{"formula": "hexagonal titanium boride TiB₂", "sg": "P6/mmm, hexagonal", "case": "migration of the vanadium interstitial", "xc": "PBEsol on r²SCAN geometries", "remark": "not checked against measurements; may not be converged with the cell's size", "solution energy at the highest saddle (against bulk V) [eV]": 10.61}